Computed values

| formula | system | functional | remark | initial-state ΔBE(O 1s) vs. the O mean in the defect-free film [eV] | O 1s BE shift (initial state only, same atom, defective minus pristine) [eV] |
|---|---|---|---|---|---|
| amorphous In-Ga-Zn-O (In:Ga:Zn = 2:1:1) | O atom (bonded to 2 In and 2 Zn; 3.11 Å from the defect) at interstitial H (charge -1; as H on metal; nearest metals Ga at 1.6 Å, Zn at 2.4 Å, In at 2.7 Å, In at 3.3 Å and In at 3.3 Å) | DFT (r2SCAN) | not checked against measurements; a learned potential made the glass; usually not the lowest form at this charge; without the cell's charged background, about 0.2 eV higher per unit of positive charge; with the core hole its sign may differ | -0.10 | 0.03 |
| low-density a-InGaZnO4 (ρ = 5.53 g/cm³) | O atom (bonded to 1 In and 2 Ga; 2.82 Å from the defect) at interstitial H (charge +1; as a hydroxyl; nearest metals Ga at 2.3 Å, Zn at 2.6 Å, Zn at 2.7 Å, Ga at 2.9 Å and In at 3.1 Å) | DFT (r2SCAN) | not checked against measurements; a learned potential made the glass; without the cell's charged background, about 0.2 eV higher per unit of positive charge; with the core hole its sign may differ | 0.24 | 0.24 |
| amorphous In-Ga-Zn-O (In:Ga:Zn = 1:3:2) | O atom (bonded to 1 In and 2 Ga; 2.82 Å from the defect) at interstitial H (charge -1; as H on metal; nearest metals Zn at 1.8 Å, In at 1.9 Å, Ga at 2.7 Å, In at 3.2 Å and Ga at 3.2 Å) | DFT (r2SCAN) | not checked against measurements; a learned potential made the glass; usually not the lowest form at this charge; without the cell's charged background, about 0.2 eV higher per unit of positive charge; with the core hole its sign may differ | -0.01 | -0.25 |
| amorphous In-Zn-O with In:Zn = 5:1 | O atom (bonded to 3 In and 1 Zn; 3.37 Å from the defect) at an O vacancy (charge +2; the missing O was bonded to 4 In; nearest metals In at 2.1 Å, In at 2.2 Å, In at 2.4 Å, In at 2.8 Å and In at 3.6 Å) | DFT (r2SCAN) | not checked against measurements; a learned potential made the glass; without the cell's charged background, about 0.2 eV higher per unit of positive charge; with the core hole its sign may differ | 0.00 | -0.18 |